{"compound": "Hg2CuS2I", "space_group": "Cmc2_1", "method": "r²SCAN+rVV10", "mean atomic volume [Å3/atom]": 25.9}